crystal & symmetry & case & method & Seebeck coefficient at 300 K and a carrier concentration of 1e+18 cm⁻³ [uV/K] & Seebeck coefficient at 300 K and a carrier concentration of 1e+19 cm⁻³ [uV/K] & Seebeck coefficient at 300 K and a carrier concentration of 1e+20 cm⁻³ [uV/K] & Seebeck coefficient at 300 K and a carrier concentration of 1e+21 cm⁻³ [uV/K] \\
\hline
NaBa3TaO6 & R-3c & electrons & r2SCAN + SOC & -598 & -400 & -210 & -66 \\
Ge2ON2 & Cmc21 & holes & HSE06 + SOC & 637 & 440 & 251 & 105 \\
WO$_{2}$(TeO$_{3}$) & Cc, no. 9 & hole transport & HSE06 + SOC & 565 & 370 & 197 & 70 \\
Cu2MgTiSe4 & I-42m & holes & HSE06 + SOC & 667 & 469 & 279 & 122 \\